KHBr in C2/m, No. 12 | r2SCAN+rVV10 | energy separation ΔE to the next valence band: 0.09 eV
NaLiAl2Te4 in I-4, No. 82 | r2SCAN+rVV10 | energy separation ΔE to the next valence band: 0.19 eV
Cs2AgGaCl6 in Fm-3m | r2SCAN+rVV10 | energy separation ΔE to the next valence band: 0.00 eV
KCd2AlF8 in P2/m, No. 10 | r²SCAN | energy separation ΔE to the next valence band: 0.37 eV
KSrRhCl6 in P-31c, No. 163 | r2SCAN+rVV10 | energy separation ΔE to the next valence band: 0.00 eV
Ba2YTaO6 in C2/m, No. 12 | r²SCAN | energy separation ΔE to the next valence band: 0.00 eV
Cs2NaYAt6 in Fm-3m, No. 225 | r2SCAN+rVV10 | energy separation ΔE to the next valence band: 0.00 eV
Ag8Sb5As3S16 in P1 | r²SCAN | energy separation ΔE to the next valence band: 0.00 eV